First-principles data

## MgV₄O₂₀P₄ (P1)
HSE06 hybrid DFT results
computed bandgap: 2.12 eV

## CrMn₇La₂Ca₆O₂₄ (P1̄)
r2SCAN+U results
computed bandgap: 0.00 eV

## Cu₂CaSi (R3̄m)
r2SCAN meta-GGA results
computed bandgap: 0.00 eV

## Mn₃AsN (I4/mcm)
HSE06 hybrid DFT results
computed bandgap: 0.11 eV

## RbGeTaSe₅ (P1̄)
r2SCAN+rVV10 results
computed bandgap: 0.66 eV

## RuTlH₂F₈ (C2/m)
HSE06 hybrid DFT results
computed bandgap: 2.70 eV

## Cd₂BaCs₂S₄ (C2/m)
r2SCAN+rVV10 results
computed bandgap: 2.23 eV

## C₂₂H₃₆N₆NiO₂S₄ (P1̄)
HSE06 hybrid DFT results
computed bandgap: 2.22 eV